crystal	space group	case	functional	calculated Eg^dir [eV]
BeHg2Te3 (100) surface	No. 36	film thickness 19.6 Å	HISS	1.897
Ca2NBr	R-3m	-	r2SCAN meta-GGA	2.779